Calculated properties

formula & space group & system & functional & result & experimental value \\
\hline
zinc aluminate spinel & Fd$\bar{3}$m, cubic & - & DFT-PBEsol & calculated maximum gap around the Fermi energy 3.966 eV; calculated HOMO-LUMO gap 3.966 eV & - \\
Ga$_3$Al$_3$P$_4$Sb$_2$ & Pmm2, orthorhombic & Ge$_{Al}$ (next to 2 P and 2 Sb), 8.33% Ge-doped & PBE+D3(BJ) & calculated maximum gap around the Fermi energy 0.337 eV; calculated HOMO-LUMO gap 0.000 eV & - \\
strontium difluoride & I4/mmm, tetragonal & V$_{Sr}^{0}$, 24-atom simulation cell, -2.25% equibiaxial strain parallel to (001) & DFT-HSE06 & calculated maximum gap around the Fermi energy 8.315 eV; calculated HOMO-LUMO gap 0.372 eV; net μ$_{spin}$ per cell 2 Bohr magnetons; highest spin magnetic moment among all atomic sites 0.217 Bohr magnetons & - \\
MgZnO$_2$ & R$\bar{3}$m, rhombohedral & N$_{O}$, 1 of 14 replaced & DFT-PBE & calculated maximum gap around the Fermi energy 2.182 eV; calculated HOMO-LUMO gap 0.000 eV & Mg0.5Zn0.5O (alloy): band gap 4.5 eV (film, metastable solid solution) \\
rocksalt lead monosulfide & - & - & PW91 & calculated maximum gap around the Fermi energy 0.445 eV; calculated HOMO-LUMO gap 0.445 eV & band gap 0.42 eV (NaCl type) \\
InAlN2 & I-42d & neutral Al-on-In antisite, 32-atom cell & PBEsol+D3(BJ) & calculated maximum gap around the Fermi energy 1.484 eV; calculated HOMO-LUMO gap 1.484 eV & Al0.5In0.5N (alloy, wurtzite, P63mc): optical gap 2.56 eV (film, sputtered on sapphire, degenerate n-type 10^20-10^21 cm-3, Burstein-Moss shifted) \\
Cd2ZnS2Se & I-4m2 & neutral Cd vacancy, 30-atom cell & HSE06@PBE & calculated maximum gap around the Fermi energy 1.878 eV; calculated HOMO-LUMO gap 1.878 eV & - \\
Zn$_4$SnSiO$_8$ & I$\bar{4}$, tetragonal & - & DFT-PBE & calculated maximum gap around the Fermi energy 1.960 eV; calculated HOMO-LUMO gap 1.960 eV & - \\
Al4PAs3 & Amm2 & Te substituting for P, 1 in 8 & DFT-r2SCAN & calculated maximum gap around the Fermi energy 1.728 eV; calculated HOMO-LUMO gap 0.000 eV & - \\
KNaMg$_2$As$_2$ & P4mm, tetragonal & V$_{K}^{0}$, simulation box of 24 atoms & DFT-PBEsol & calculated maximum gap around the Fermi energy 1.026 eV; calculated HOMO-LUMO gap 0.000 eV & - \\
CdMgS$_2$ & P3m1, trigonal & - & HSEsol & calculated maximum gap around the Fermi energy 2.894 eV; calculated HOMO-LUMO gap 2.894 eV & - \\
ScAl$_7$N$_8$ & Cm, monoclinic & Hg$_{Al}$ (site 3 of 5), 14.3% Hg-doped & DFT-PBE & calculated maximum gap around the Fermi energy 2.032 eV; calculated HOMO-LUMO gap 0.000 eV & - \\